compound, system, functional, remark, result
elementary step Si2H6(ads) + F(ads) → SiH3SiH2(ads) + HF(ads) on C54-TiSi2(111) with Si termination, -, harmonic transition-state theory on rev-vdW-DF2, this method missed its lab check on barriers, "log10 of the forward rate coefficient in s⁻¹ per surface site at 200 °C, for unit coverages of the reactants -4.4; log10 of the forward rate coefficient in s⁻¹ per surface site at 300 °C, for unit coverages of the reactants -1.4; log10 of the forward rate coefficient in s⁻¹ per surface site at 400 °C, for unit coverages of the reactants 0.7; log₁₀(k_−1/s⁻¹), reverse step, per site with θ = 1 for each reacting adsorbate, T = 300 °C 5.4"
the reaction Co(acac)2* → Co(acac)* + acac* on Si-terminated CoSi2(111), acac: acetylacetonate, harmonic transition-state theory on RPBE//rev-vdW-DF2, "DFT didn't follow the whole path; the reactant is unbound in this method, so this means little", "log10(k1/s⁻¹), forward step, T = 200 °C 10.7; log10(k1/s⁻¹), forward step, T = 300 °C 11.3; log10(k1/s⁻¹), forward step, T = 400 °C 11.8"